First-principles data

According to r2SCAN+rVV10, the reaction GeH3C4H9(g) → GeH2C4H9* + H* (dissociative adsorption) at the two atoms of one dimer (bare Si and bare Si) on otherwise H-terminated Si(001)-(2×1) (slab area 2.36 nm² per cell) (remark: this method missed its lab check on barriers) has an activation energy from the adsorbed state of 0.24 eV, an E(TS) − E(separated reactants) of -0.41 eV, a reverse barrier height of 2.31 eV and an overall kinetic barrier (largest E$_{later}$ − E$_{earlier}$ over all pairs of states) of 0.24 eV.